Nb5VMo6 (Immm, orthorhombic) by r2SCAN meta-GGA -> interband imaginary permittivity ε″ at 0.5 eV 63, interband imaginary permittivity ε″ at 0.75 eV 38, interband imaginary permittivity ε″ at 1 eV 30, interband imaginary permittivity ε″ at 1.25 eV 30, interband imaginary permittivity ε″ at 1.5 eV 28, interband imaginary permittivity ε″ at 2 eV 22
Ni2Pd4P3 (Amm2, orthorhombic) by r2SCAN meta-GGA -> interband imaginary permittivity ε″ at 3 eV 11, interband imaginary permittivity ε″ at 5 eV 7.8